Computed values

Task: estimate the diffusion Monte Carlo on cohesion (with LDA's fixed nodes) result for calcium ferrite-type CaAl₂O₄ [Pnma].
Answer: cohesive energy by diffusion Monte Carlo 6.17 eV per atom

Q: What does diffusion Monte Carlo on cohesion (with LDA's fixed nodes) give for suanite (Mg₂B₂O₅)?
A: The cohesive energy by diffusion Monte Carlo is 6.11 eV per atom.

Task: estimate the diffusion Monte Carlo on cohesion (with LDA's fixed nodes) result for Ca2MgSi2O7 [P-421m].
Answer: cohesive energy by diffusion Monte Carlo 6.13 eV per atom

Task: estimate the diffusion Monte Carlo on cohesion (with LDA's fixed nodes) result for SrH₂Cl₄ [Fdd2].
Answer: cohesive energy by diffusion Monte Carlo 3.20 eV per atom

Q: What does diffusion Monte Carlo on cohesion (with LDA's fixed nodes) give for LiHC₂O₂ [P1̄]?
A: The cohesive energy by diffusion Monte Carlo is 5.26 eV per atom.

Q: What does diffusion Monte Carlo on cohesion (with LDA's fixed nodes) give for Ba₉Y₂Si₆O₂₄ [R3̄]?
A: The cohesive energy by diffusion Monte Carlo is 6.33 eV per atom.

Task: estimate the diffusion Monte Carlo on cohesion (with LDA's fixed nodes) result for CaMg₃Si₄O₁₂ [C2].
Answer: cohesive energy by diffusion Monte Carlo 6.128 eV per atom

Q: What does diffusion Monte Carlo on cohesion (with LDA's fixed nodes) give for ZnSc₂O₄ [Fd3̄m]?
A: The cohesive energy by diffusion Monte Carlo is 5.98 eV per atom.

Task: estimate the diffusion Monte Carlo on cohesion (with LDA's fixed nodes) result for Ba3Sc2F12 [P4/mbm].
Answer: cohesive energy by diffusion Monte Carlo 5.70 eV per atom

Task: estimate the diffusion Monte Carlo on cohesion (with LDA's fixed nodes) result for PbMg₂Cl₆ [P3̄1m].
Answer: cohesive energy by diffusion Monte Carlo 3.47 eV per atom

Q: What does diffusion Monte Carlo on cohesion (with LDA's fixed nodes) give for CaSiAs₂ [I4̄2d]?
A: The cohesive energy by diffusion Monte Carlo is 3.75 eV per atom.

Q: What does diffusion Monte Carlo on cohesion (with LDA's fixed nodes) give for SiBCNH₃Cl₅ [P2₁/m]?
A: The cohesive energy by diffusion Monte Carlo is 4.00 eV per atom.